Formula & Space group & Case & Functional & Calculated smallest direct gap [eV] & measured \\
\hline
orthorhombic ordered Hf0.5Zr0.5GeO4 & #21 & - & DFT (r2SCAN) & 3.656 & - \\
orthorhombic IF3 (iodine trifluoride) & #36 & strained +3% in shear between [001] and [010] & HSE06@PBE & 3.297 & - \\
hexagonal SnO2 (tin dioxide) & #180 & - & HSE06+D3(BJ)-ATM & 3.801 & SnO2 (P42/mnm): band gap 3.5 eV (approximate) \\
rhombohedral Na4HgP2 & #166 & - & PBE0@PBE & 2.460 & - \\